First-principles data

We ran transition-state theory on HSE06-D3(BJ)//r²SCAN+rVV10 on HfCl4 adsorbed on amorphous HfO2 with 6.7 F per nm² (1.19 nm² cell, gas at 10 Pa) (remark: not checked against measurements; includes a rearrangement of the surface; one patch of a glass that a learned potential made; the slab has a lower form) and found that its log10(θ) at adsorption-desorption equilibrium for the intact molecule, 250 °C, reactions ignored is 0.0.
We ran transition-state theory on rev-vdW-DF2//r²SCAN+rVV10 on the reaction [C4H9S]* + AlH3(NMe3) → H* + [C4H9S]AlH2(NMe3) (AlH3(NMe3) = trihydrido(trimethylamine)aluminium) at a full inhibitor layer of butanethiol (bound by BuSH → C4H9S* + ½ H2; 5.6 per nm²) on bare TiN(100) (1.78 nm² cell, gas at 10 Pa) (remark: not checked against measurements; a higher saddle may lie on the way; from a constrained structure, not a true saddle; the reference layer relaxed to a lower form; the top is only an upper limit; the top may be a constrained point on the way into the layer; with estimated vibrations) and found that its Arrhenius Ea of the reaction from the adsorbed state at 250 °C is 2.04 eV, its log10 of the forward rate constant from the adsorbed state (s⁻¹) at 250 °C is -7.2 and its log10 of the reactive sticking coefficient at 250 °C is -22.1.
When HfCl4 adsorbed on a full inhibitor layer of phenylphosphonic acid (bound by PhPO3H2 → PC6H6O3* + ½ H2; 2.0 per nm²) on clean W(110) (lateral cell area: 1.48 nm²) is calculated with transition-state theory on optB88-vdW//r²SCAN+rVV10 (remark: not checked against measurements; with estimated vibrations), the Arrhenius Ea for molecular desorption at 250 °C is 1.27 eV, the log10 of the rate coefficient for molecular desorption in s⁻¹ at 150 °C is 3.2, the log10 of the rate coefficient for molecular desorption in s⁻¹ at 250 °C is 6.1 and the log10 of the rate coefficient for molecular desorption in s⁻¹ at 350 °C is 8.0.
When tricarbonyl(trimethylenemethane)ruthenium adsorbed on a full inhibitor layer of butylphosphonic acid (bound by BuPO3H2 + OH* → PC4H10O3* + H2O; 3.4 per nm²) on Mo native oxide, modeled as a-MoO₃ with 4.1 OH/nm² (in-plane cell area 1.46 nm², pressure of the gas 10 Pa) is calculated with transition-state theory on rev-vdW-DF2//r²SCAN+rVV10 (remark: not checked against measurements; one patch of a glass that a learned potential made; with estimated vibrations), the log10(θ) at adsorption-desorption equilibrium for the intact molecule, 250 °C, reactions ignored is -9.7.
We ran r²SCAN+rVV10 on the reaction Hf(NMe2)4 → C8H23HfN4* + H* (by C-H scission; Hf(NMe2)4 = tetrakis(dimethylamido)hafnium) at a full inhibitor layer of butyltrihydroxysilane (bound by Si(nBu)(OH)3 → SiC4H11O3* + ½ H2; 5.4 per nm²), less one molecule per cell, on bare Cu(111) (1.48 nm² cell) (remark: not checked against measurements; from a constrained structure, not a true saddle; the inhibitors move aside, over an unknown barrier; the reference layer relaxed to a lower form) and found that its ETS − E(separated reactants) is 3.01 eV and its energy barrier with respect to the adsorbed state is 3.65 eV.
We ran r²SCAN+rVV10 on tetrakis(dimethylamido)hafnium adsorbed on a full inhibitor layer of diethyl disulfide (bound by Et2S2 → 2 C2H5S*; 2.5 per nm²), less one molecule per cell, on clean Ru(0001) (lateral cell area: 1.57 nm²) and found that its minimum interatomic distance between Hf of the adsorbed molecule and S of the inhibitor layer is 3.16 Å, its nearest-neighbor distance from the molecule's Hf to surface Ru is 3.36 Å, its nearest-neighbor distance from the molecule's N to surface Ru is 2.19 Å, its height of the precursor's Hf relative to the undisturbed layer's topmost non-H atom is -0.8 Å and its total Bader charge of the adsorbed molecule is 0.01 e.
We ran transition-state theory on r²SCAN+rVV10 on the reaction O-H* + Si(NCO)4 → O-Si(NCO)3* + HNCO on methylated amorphous SiO₂ with 2.8 Si-CH₃/nm² and 1.4 OH/nm² (model of SiOCH) (in-plane cell area 1.45 nm², pressure of the gas 10 Pa) (remark: not checked against measurements; one patch of a glass that a learned potential made; the slab may have a lower form) and found that its Arrhenius desorption energy E_des of the gaseous product, T = 250 °C is 0.36 eV, its log10 of the attempt frequency for desorption of the volatile product in s⁻¹ at 250 °C is 15.3 and its lg(k_des/s⁻¹) for gaseous product desorption, T = 250 °C is 11.8.
When bis(hexafluoroacetylacetonato)copper adsorbed on amorphous Si₃N₄ film surface with NH₂ and NH site densities of 4.3 and 4.3 nm⁻², respectively (lateral cell area: 2.33 nm²) is calculated with transition-state theory on HSE06-D3(BJ)//r²SCAN+rVV10 (remark: not checked against measurements; a lower, reacted state exists; one patch of a glass that a learned potential made; the slab has a lower form), the Arrhenius Ea for molecular desorption at 250 °C is 1.51 eV, the log10 of the rate coefficient for molecular desorption in s⁻¹ at 150 °C is 0.9, the log10 of the rate coefficient for molecular desorption in s⁻¹ at 250 °C is 4.3, the log10 of the rate coefficient for molecular desorption in s⁻¹ at 350 °C is 6.7 and the log10 of the rate coefficient for molecular desorption in s⁻¹ at 450 °C is 8.3.